Calculations on the reaction NbH3Cp2(g) + 2 SiCl4(g) + 23/6 H2(g) → NbSi2(s) + CpH(g) + 5/3 CH3CCH(g) + 8 HCl(g) with ωB97M-V with measured sublimation enthalpies and rev-vdW-DF2's formation energy of the solid (remark: this method missed its lab check) yield a 298 K reaction enthalpy of 7.11 eV.
Calculations on the reaction Ru(acac)3(g) + [Al(N(CH3)2)3]2(g) → Ru(s) + 2 Al(N(CH3)2)2(acac)(g) + Hacac(g) + 2 CH3NCH2(g) + 1/2 H2(g) (Hacac: acetylacetone (enol), acac: acetylacetonate) with ωB97M-V with measured sublimation enthalpies (remark: this method missed its lab check) yield a 298 K reaction enthalpy of -0.37 eV.